Simulation summary

[r²SCAN] amorphous In-Ga mixed oxide with a molar In-to-Ga ratio of 2:1, Ga atom (bonded to 4 O; 2.83 Å from the defect) at interstitial H (charge -1; as a hydroxyl; nearest metals Ga at 2.4 Å, In at 2.7 Å, In at 2.8 Å, Ga at 2.8 Å and In at 3.0 Å) (remark: such values missed their lab check; a learned potential made the glass; it may ionize in a larger cell; metals trap two of the electrons, and in HSE06 such forms are almost never as stable as charge +1): quadrupole coupling C_Q of ⁷¹Ga = 28.9 MHz, field-gradient asymmetry η = 0.55
[RPBE] F in hcp Ru at the symmetric tilt grain boundary with boundary plane (11-23) and rotation axis [1-100], one solute atom per 0.83 nm² (remark: the same calculation in r2SCAN missed its lab check): segregation energy from a substitutional site in bulk Ru (negative if bound) (most stable site) = -1.96 eV
[one-shot HSE06 on r2SCAN+rVV10 orbitals and geometries] free-standing (001) slab of monoclinic (P21/c) HfO2 with 6 cation layers, 2×1 cell, bare, doped with 1 La for Hf and 1 F for O per 53 Å² cell, dopants in the second cation layer (remark: not checked against measurements; includes a lasting rearrangement of the host): solution energy (taking up hexagonal La2O3 and HF and giving off monoclinic HfO2 and H2O) = -0.421 eV per La
[LAK on r2SCAN geometries] In-Ga-Zn oxide (amorphous, 10:1:1 metal atomic ratio), O atom (bonded to 2 In and 1 Ga; 3.38 Å from the defect) at interstitial H (charge -1; as H on metal; nearest metals In at 1.8 Å, In at 2.8 Å, Zn at 2.9 Å, Ga at 3.2 Å and In at 3.2 Å) (remark: such values missed their lab check; a learned potential made the glass; usually not the lowest form at this charge; includes a lasting rearrangement of the glass): quadrupole coupling C_Q of ¹⁷O = 4.65 MHz
[RPBE//r2SCAN+rVV10] bare GaAs(110), reaction Ti(NMe2)4 → Ti(NMe2)3* + NMe2* (dissociative adsorption), 1.35 nm² cell (remark: r2SCAN+rVV10 missed its lab check on barriers; a higher saddle may lie on the way; the saddle covers only a later part of the step; the saddle covers only part of the step; the saddle may be that of another motion): reverse barrier = 0.03 eV
[transition-state theory with Eckart tunneling on PW6B95-D3(BJ)//ωB97X-D3(BJ)] the gas-phase ligand exchange AlH2(CH3) + SiH4 → AlH3 + SiH3CH3 (remark: not checked against measurements): log10 of the rate constant in cm³ molecule⁻¹ s⁻¹ (100 °C, high-pressure limit) = -25.7, log10 of the rate constant in cm³ molecule⁻¹ s⁻¹ (200 °C, high-pressure limit) = -23.1, log10 of the rate constant in cm³ molecule⁻¹ s⁻¹ (300 °C, high-pressure limit) = -21.4, log10 of the rate constant in cm³ molecule⁻¹ s⁻¹ (400 °C, high-pressure limit) = -20.1
[PBEsol on HSE06 geometries] α-quartz SiO2 [P3221], Tc on Si's site, charge -1, spin 2, about C2 symmetry, nucleus: O with 1 Si at 1.57 Å and 1 Tc at 1.93 Å, 1.93 Å from the atom with the most spin, mean of 2 alike: isotropic ¹⁷O hyperfine coupling a = -6.41 MHz, axial ¹⁷O hyperfine coupling b (A∥ = a + 2b) = 2.25 MHz, quadrupole coupling eQVzz/h of ¹⁷O = -3.39 MHz, net spin on the atom (in its Voronoi cell) = 0.181 electrons
[PBEsol (partly with r2SCAN force constants) + T-matrix and Boltzmann transport] monoclinic Ga2O3, selenium substituting for oxygen (Se_O), threefold (two octahedral Ga neighbors) O site, charge +2, Se relaxed off the site, no free-carrier scattering, 1e20 defects/cm³ (remark: the same calculation in r2SCAN missed its lab check on dopants that give free carriers; the defect's scattering is probably a little low; the longest shear waves are probably too slow): mean phonon-defect scattering rate (1 THz) = 3.2 ns⁻¹